Within PBE0-D3(BJ)/SMD//B3LYP-D4 with no outer waters and a literature proton hydration energy, the ligand exchange [NbO(OH)3(H2O)2] + Cl⁻ + H⁺ ⇌ [NbOCl(OH)2(H2O)2] + H2O in water (remark: not checked against measurements, and ωB97M-V/SMD's mean absolute error on binding constants is 8.1 log units) is found to have a logarithmic equilibrium constant log K at 25 °C of 10.0. the formation of [Ge(C3H2O4)(OH)4]²⁻ and 2 H2O from [Ge(OH)6]²⁻ and C3H4O4 in aqueous solution (ligand, in any protonation state: malonate) was studied in ωB97M-V/C-PCM//B3LYP-D4 with no outer waters (remark: not checked against measurements, and ωB97M-V/SMD's mean absolute error on binding constants is 8.1 log units), where its logarithmic equilibrium constant log K at 25 °C equals 25.3. the aqueous equilibrium [NbO(OH)4(H2O)]⁻ + C6H8O7 ⇌ [Nb(C6H5O7)(OH)3]⁻ + 3 H2O (ligand, in any protonation state: citrate) was studied in r2SCAN-D4/SMD//B3LYP-D4 with 12 explicit outer waters (remark: not checked against measurements, and ωB97M-V/SMD's mean absolute error on binding constants is 1.8 log units), where its logarithmic equilibrium constant log K at 25 °C equals 11.0. Within r2SCAN-D4/SMD//B3LYP-D4 with no outer waters, the aqueous speciation reaction [MoO2(OH)2(H2O)] + C3H6O3 = [MoO2(C3H5O3)(OH)(H2O)] + H2O (ligand, in any protonation state: L-lactate) (remark: not checked against measurements, and ωB97M-V/SMD's mean absolute error on binding constants is 8.1 log units) is found to have a logarithmic equilibrium constant log K at 25 °C of 1.9. the equilibrium in water between reactants [MoO3(OH)]⁻ + C6H8O7 and products [MoO2(C6H6O7)(OH)]⁻ + H2O (ligand, in any protonation state: citrate) was studied in PBE0-D3(BJ)/SMD//B3LYP-D4 with no outer waters (remark: not checked against measurements, and ωB97M-V/SMD's mean absolute error on binding constants is 8.1 log units), where its logarithmic equilibrium constant log K at 25 °C equals 6.6. the solution-phase reaction H2O2 + [Ge(HO2)(OH)5]²⁻ → H2O + [Ge(HO2)2(OH)4]²⁻ (solvent: water) (ligand, in any protonation state: peroxide) was studied in ωB97M-V/SMD//B3LYP-D4 with 12 explicit outer waters (remark: not checked against measurements, and ωB97M-V/SMD's mean absolute error on binding constants is 1.8 log units), where its logarithmic equilibrium constant log K at 25 °C equals 2.3 and its standard reaction Gibbs energy at 25 °C equals -13.3 kJ/mol. Within ωB97M-V/SMD//B3LYP-D4 with 12 explicit outer waters, the solution-phase reaction C2H2O4 + [TiO(C2O4)(OH)2]²⁻ → H2O + [Ti(C2O4)2(OH)2]²⁻ (solvent: water) (ligand, in any protonation state: oxalate) (remark: not checked against measurements, and ωB97M-V/SMD's mean absolute error on binding constants is 1.8 log units) is found to have a logarithmic equilibrium constant log K at 25 °C of 13.5 and a standard reaction Gibbs energy at 25 °C of -77.2 kJ/mol. the reaction [VO2(H2O)4]⁺ + C6H8O7 ⇌ [VO(C6H7O7)(OH)(H2O)]⁺ + 3 H2O in water (ligand, in any protonation state: citrate) was studied in PBE0-D3(BJ)/SMD//B3LYP-D4 with 12 explicit outer waters (remark: not checked against measurements, and ωB97M-V/SMD's mean absolute error on binding constants is 1.8 log units), where its logarithmic equilibrium constant log K at 25 °C equals 4.1. the reaction [VOF(OH)(H2O)3]⁺ + HF ⇌ [VOF2(H2O)3]⁺ + H2O in aqueous solution was studied in ωB97M-V/SMD//B3LYP-D4 with 12 explicit outer waters (remark: not checked against measurements, and ωB97M-V/SMD's mean absolute error on binding constants is 1.8 log units), where its logarithmic equilibrium constant log K at 25 °C equals 1.6 and its standard reaction Gibbs energy at 25 °C equals -9.3 kJ/mol. Within PBE0-D3(BJ)/SMD//B3LYP-D4 with no outer waters, the aqueous speciation reaction [NbO(OH)3(H2O)2] + H3PO4 = [NbO(H2PO4)(OH)2(H2O)2] + H2O (ligand, in any protonation state: phosphate) (remark: not checked against measurements, and ωB97M-V/SMD's mean absolute error on binding constants is 8.1 log units) is found to have a logarithmic equilibrium constant log K at 25 °C of 6.9. the ligand exchange [Zr(OH)4(H2O)2] + Cl⁻ + H⁺ ⇌ [ZrCl(OH)3(H2O)2] + H2O in water was studied in ωB97M-V/SMD//B3LYP-D4 with 12 explicit outer waters plus a DLPNO-CCSD(T) correction found without them (remark: not checked against measurements, and ωB97M-V/SMD's mean absolute error on binding constants is 1.8 log units), where its logarithmic equilibrium constant log K at 25 °C equals 4.1. the aqueous equilibrium [Ge(OH)5]⁻ + C6H8O7 ⇌ [Ge(C6H5O7)(OH)2(H2O)]⁻ + 2 H2O (ligand, in any protonation state: citrate) was studied in ωB97M-V/SMD//B3LYP-D4 with 12 explicit outer waters (remark: not checked against measurements, and ωB97M-V/SMD's mean absolute error on binding constants is 1.8 log units), where its logarithmic equilibrium constant log K at 25 °C equals 12.0 and its standard reaction Gibbs energy at 25 °C equals -68.2 kJ/mol. Within PBE0-D3(BJ)/SMD//B3LYP-D4 with no outer waters, the aqueous equilibrium [Sb(OH)4]⁻ + C4H6O6 ⇌ [Sb(C4H3O6)(OH)]⁻ + 3 H2O (ligand, in any protonation state: L-tartrate) (remark: not checked against measurements, and ωB97M-V/SMD's mean absolute error on binding constants is 8.1 log units) is found to have a logarithmic equilibrium constant log K at 25 °C of 16.5. the aqueous equilibrium [MoO4]²⁻ + C3H6O3 ⇌ [MoO3(C3H4O3)]²⁻ + H2O (ligand, in any protonation state: L-lactate) was studied in ωB97M-V/SMD//B3LYP-D4 with no outer waters (remark: not checked against measurements, and ωB97M-V/SMD's mean absolute error on binding constants is 8.1 log units), where its logarithmic equilibrium constant log K at 25 °C equals 6.1 and its standard reaction Gibbs energy at 25 °C equals -34.6 kJ/mol. the aqueous equilibrium [Hf(OH)6]²⁻ + C4H6O6 ⇌ [Hf(C4H3O6)(OH)3(H2O)]²⁻ + 2 H2O (ligand, in any protonation state: L-tartrate) was studied in ωB97M-V/SMD//B3LYP-D4 with no outer waters (remark: not checked against measurements, and ωB97M-V/SMD's mean absolute error on binding constants is 8.1 log units), where its logarithmic equilibrium constant log K at 25 °C equals 22.8 and its standard reaction Gibbs energy at 25 °C equals -130.2 kJ/mol. the aqueous conversion of [Si(C2HO4)(OH)3(H2O)] and C2H2O4 into [Si(C2O4)2(H2O)2] with elimination of 2 H2O (ligand, in any protonation state: oxalate) was studied in PBE0-D3(BJ)/SMD//B3LYP-D4 with 12 explicit outer waters (remark: not checked against measurements, and ωB97M-V/SMD's mean absolute error on binding constants is 1.8 log units), where its logarithmic equilibrium constant log K at 25 °C equals 9.6.